Calculated properties

orthorhombic strontium zincate in #33, mobile holes (h⁺) by HSE06 + spin-orbit coupling (remark: The holes are so heavy that they may hop rather than move in bands, which the calculation assumes) → Seebeck coefficient at 300 K (doping 1e+18 per cm³) 804 μV/K, Seebeck coefficient at 300 K (doping 1e+19 per cm³) 606 μV/K, Seebeck coefficient at 300 K (doping 1e+20 per cm³) 408 μV/K, Seebeck coefficient at 300 K (doping 1e+21 per cm³) 214 μV/K
Ag2AlF5 in Immm, holes by r2SCAN + spin-orbit coupling (remark: The holes are so heavy that they may hop rather than move in bands, which the calculation assumes) → Seebeck coefficient at 300 K (doping 1e+18 per cm³) 746 μV/K, Seebeck coefficient at 300 K (doping 1e+19 per cm³) 548 μV/K, Seebeck coefficient at 300 K (doping 1e+20 per cm³) 351 μV/K, Seebeck coefficient at 300 K (doping 1e+21 per cm³) 171 μV/K
LiGeBO4 in I-4, electrons by r2SCAN + spin-orbit coupling → Seebeck coefficient at 300 K (doping 1e+18 per cm³) -424 μV/K, Seebeck coefficient at 300 K (doping 1e+19 per cm³) -232 μV/K, Seebeck coefficient at 300 K (doping 1e+20 per cm³) -79 μV/K
orthorhombic CaGaO(BO₃) in #37, mobile holes (h⁺) by r2SCAN + spin-orbit coupling (remark: The holes are so heavy that they may hop rather than move in bands, which the calculation assumes) → Seebeck coefficient at 300 K (doping 1e+18 per cm³) 825 μV/K, Seebeck coefficient at 300 K (doping 1e+19 per cm³) 627 μV/K, Seebeck coefficient at 300 K (doping 1e+20 per cm³) 428 μV/K, Seebeck coefficient at 300 K (doping 1e+21 per cm³) 229 μV/K